| formula | symmetry | system | experiment | functional | result |
|---|---|---|---|---|---|
| In4PAs3 | R3m | - | - | PET-OMat-S+D3(BJ) (machine-learned potential) | C44 23.04 GPa; Voigt-Reuss-Hill Poisson ratio ν_VRH 0.293; Vickers hardness (empirical model) 4.013 GPa; v_L (polycrystal) 4.129 km/s; v_t (polycrystal) 2.232 km/s; θ_D from elastic constants 244.8 K |
| SnTiSSe3 | P3m1 | - | - | PET-MAD-S 1.6+D3(BJ) (machine-learned potential) | C44 11.42 GPa; Voigt-Reuss-Hill Poisson ratio ν_VRH 0.251 |
| Cs2AgInI6 | P4/mmm, tetragonal | - | - | PET-OMAD-S (machine-learned potential) | C44 6.30 GPa |
| Co2AgAl | P-6m2, hexagonal | - | - | MACE-MPA-0 (machine-learned potential) | C44 40.00 GPa; Voigt-Reuss-Hill Poisson ratio ν_VRH 0.336; v_L (polycrystal) 5.124 km/s; v_t (polycrystal) 2.547 km/s; θ_D from elastic constants 358.5 K |
| rock-salt TiN | - | - | C44 170 GPa (cubic), Poisson's ratio 0.25, longitudinal speed of sound 9.4 km/s (Brillouin scattering), transverse speed of sound 5.72 km/s (Brillouin scattering), Debye temperature 636 K (B1, calorimetric, computed per mole of metal atoms only, low-temperature specific heat) | rev-vdW-DF2 | C44 166.3 GPa; Voigt-Reuss-Hill Poisson ratio ν_VRH 0.224; v_L (polycrystal) 10.05 km/s; v_t (polycrystal) 5.990 km/s; θ_D from elastic constants 933.2 K |
| MnFeCo3Pt3 | P4mm, tetragonal | - | - | PET-OMat-S (machine-learned potential) | C44 111.2 GPa |
| Pb3Si3N8 | P-6 | - | - | MACE-MPA-0 (machine-learned potential) | C44 31.08 GPa; Voigt-Reuss-Hill Poisson ratio ν_VRH 0.277; v_L (polycrystal) 4.058 km/s; v_t (polycrystal) 2.252 km/s; θ_D from elastic constants 306.7 K |
| YHg | Pm-3m, cubic | - | - | PBE | C44 35.78 GPa; Voigt-Reuss-Hill Poisson ratio ν_VRH 0.317; v_L (polycrystal) 3.316 km/s; v_t (polycrystal) 1.717 km/s; θ_D from elastic constants 193.4 K |
| LiBiO3 | R-3c, rhombohedral | - | - | MACE-MPA-0 (machine-learned potential) | C44 55.77 GPa |
| InAlN2 | P3m1, trigonal | - | - | PET-OMat-S (machine-learned potential) | C44 61.89 GPa |
| LaAuTi2O6 | P4/mmm | - | - | MACE-MPA-0 (machine-learned potential) | C44 35.81 GPa |
| InGaAlAs3 | P3m1, trigonal | - | - | PET-OMat-S (machine-learned potential) | C44 28.60 GPa |
| wurtzite AlAs | P63mc | on the lattice of GaAs | - | GFN1-xTB (tight binding) | C44 20.32 GPa |
| MgCdZn2O4 | P3m1, trigonal | - | - | MACE-MPA-0 (machine-learned potential) | C44 26.65 GPa |
| BP | P63/mmc | - | BP (F-43m): Poisson's ratio 0.19 | GFN1-xTB (tight binding) | C44 2.49 GPa; Voigt-Reuss-Hill Poisson ratio ν_VRH 0.282 |
| MgCdMnO3 | P3m1, trigonal | - | - | MACE-MPA-0 (machine-learned potential) | C44 19.41 GPa |